DFT results

PET-MAD (a learned potential) gives a (10-13) grain boundary in Ru with S in hole 1 and its tight atom taken out a segregation energy normalised per defect of -0.398 eV, an EGB of 1.67 J m-2 and a grain boundary expansion of 1.08 Å.

PET-MAD (a learned potential) predicts that a Σ7 (123) CSL boundary in copper with solute O in interstitial void 1 has a segregation energy normalised per defect of -0.86 eV, an EGB of 0.348 J m-2 and a grain boundary expansion of 0.528 Å.

PET-MAD (a learned potential) predicts that a Σ11(113) GB in copper with a monovacancy at the compressed site in a 4-fold simulation cell has a segregation energy normalised per defect of 0.0333 eV, an EGB of 0.805 J m-2 and a grain boundary expansion of 0.358 Å.

r²SCAN (our DFT code, relaxing) gives a 3-fold supercell of the Σ3(111) copper grain boundary with sulfur in interstice 3 and the host atoms at the spacious site and the tight site removed a segregation energy normalised per defect of -0.543 eV, an EGB of 0.696 J m-2, a grain boundary expansion of 1.48 Å and an area-specific resistance of 1.151 fΩ m².

r2SCAN predicts that the Σ11(113) boundary of rhodium with H solute in interstice 1 has a segregation energy normalised per defect of -0.186 eV, an EGB of 0.253 J m-2, a grain boundary expansion of 0.242 Å and an area-specific resistance of 0.2314 fΩ m².

PET-MAD (a learned potential) gives a Σ3(111) Cu grain boundary co-doped with C at interstitial position 1 and O on the large-volume Cu site (6-fold cell) a segregation energy normalised per defect of -0.23 eV, an EGB of -0.192 J m-2 and a grain boundary expansion of 0.461 Å.

r2SCAN predicts that a Σ11(113) CSL boundary in Cu decorated with B in interstice 1 and H in interstice 2 has a segregation energy normalised per defect of -0.461 eV, an EGB of -1.04 J m-2, a grain boundary expansion of 0.701 Å and an area-specific resistance of 0.9039 fΩ m².

r²SCAN (VASP, on a learned potential's structure, coarse mesh) gives a Σ3(111) grain boundary in Rh with S in hole 1 a segregation energy normalised per defect of -0.125 eV.

r2SCAN gives a Σ11(332) grain boundary in Cu with O in hole 1 and S for its tight atom a segregation energy normalised per defect of -0.497 eV and a grain boundary expansion of 0.841 Å.

r2SCAN predicts that a (10-12) grain boundary in Ru with C in hole 2, in a 2-fold cell has a segregation energy normalised per defect of -0.944 eV, a grain boundary expansion of 0.227 Å and an area-specific resistance of 0.5465 fΩ m².

PET-MAD (a learned potential) predicts that a Σ7 twist (0001) grain boundary in Ru with O in hole 1 has a segregation energy normalised per defect of -1.13 eV, an EGB of 0.684 J m-2 and a grain boundary expansion of 0.214 Å.

r²SCAN (our DFT code) gives the Σ11(113) boundary of cobalt with H solute in interstice 1 a segregation energy normalised per defect of -0.129 eV and an EGB of 0.362 J m-2.